crystal  symmetry  case  theory  result
monoclinic Zr3TiO6Te2  Pm, #6  biaxially strained by +1.6% in the (010) plane  DFT (r2SCAN)  longest Te–X distance (X = first-shell neighbor) 2.910 Å
orthorhombic Mo2SeTe3  Imm2, #44  biaxially strained by +2% in the (010) plane  rev-vdW-DF2  longest Te–X distance (X = first-shell neighbor) 2.757 Å; strain perpendicular to the (010) plane -1.044 %
orthorhombic SnGeTe2  Pmn2_1, #31  biaxially strained by +1.6% in the (010) plane  rVV10  longest Te–X distance (X = first-shell neighbor) 3.050 Å; strain perpendicular to the (010) plane -0.805 %
NbW3Se6Te2  Pm  +1.6% uniaxial strain along [010]  PBE+D3(BJ)  longest Te–X distance (X = first-shell neighbor) 2.766 Å; mean transverse normal strain -0.278 %
monoclinic Ge6SSe3Te2  C2/m, #12  at 3 GPa  DFT (r2SCAN)  longest Te–X distance (X = first-shell neighbor) 2.923 Å; ΔV/V -5.038 %
monoclinic ZnCd2Hg3S3Te3  Cm, #8  biaxially strained by +1% in the (001) plane  DFT (r2SCAN)  longest Te–X distance (X = first-shell neighbor) 2.832 Å; strain perpendicular to the (001) plane -0.788 %
AgGaSeTe  Cm  -1.6% uniaxial strain along [001]  DFT (r2SCAN)  longest Te–X distance (X = first-shell neighbor) 3.256 Å
Ge4S2SeTe  Pm  -1% biaxial strain in the (001) plane  rev-vdW-DF2  longest Te–X distance (X = first-shell neighbor) 3.249 Å; strain perpendicular to the (001) plane 0.077 %